Calculated properties

At the DFT-PBEsol level, the (110) surface of Hf5Ru4Co in P4/mmm (9.1 Å film) shows a computed band-gap energy of 0.00 eV.